Computed values

At the HSE06 on r²SCAN geometries level, an O atom (bonded to 2 In and 1 Ga; 2.82 Å from the defect) at an O vacancy holding one H (charge +1; as H on metal; the missing O was bonded to 2 Ga and 1 Zn; nearest metals Ga at 1.8 Å, Zn at 1.8 Å, Ga at 2.9 Å, Zn at 3.8 Å and Ga at 3.9 Å) in InGaZnO4 in the amorphous phase (remark: such values missed their lab check; a learned potential made the glass) shows a ¹⁷O quadrupole coupling constant (C_Q) of 5.00 MHz.